r2SCAN+rVV10 run on bare tantalum (110) substrate, band of the bend of CH bonded to two C and two Ta (mixed with the C-C stretch of CH bonded to two C and two Ta; the 3rd highest in wavenumber of 9 such; one mode per cell) at the reacting site after the step RuCp2 → Ru(C5H5)* + C5H5*, 1.2 nm² cell (remark: such values missed their lab check in r2SCAN+rVV10; the product may have lower forms) finished: harmonic frequency = 1164 cm⁻¹